Calculations on Zn on Al's site next to Zn on Al's site in wurtzite AlN [P63mc] (charge -1, spin 1/2, about Cs symmetry, nucleus: N with 3 Al at 1.85 to 1.87 Å and 1 Zn at 2.04 Å, 3.12 Å from the atom with the most spin) with PBEsol on HSE06 geometries yield an isotropic ¹⁴N hfcc of 6.81 MHz, a nitrogen-14 anisotropic hyperfine parameter (A∥ − a)/2 of 6.94 MHz, a ¹⁴N quadrupole coupling constant e²qQ/h of 1.59 MHz and a Voronoi atomic spin population ρ of 0.141 electrons.